Calculated properties

An F atom (in F5W; bonded to W, and to Hf of the surface) of reacted WF6 (split into F5H2NW (with NH2 from the slab, on Hf and O) and F (on Hf)) on aminated m-HfO2(001) (3.8 μ-NH2 nm⁻², 3.8 μ-OH nm⁻²) (θ = 0.95 nm⁻²) was studied in HSE06 ΔSCF on r²SCAN+rVV10 geometries (remark: not checked against measurements; the surface is metastable, as it has a lower form; other products may be lower), where its F 1s core-level shift (CLS) from the line of F bound to W in gas-phase WF6 equals -4.19 eV.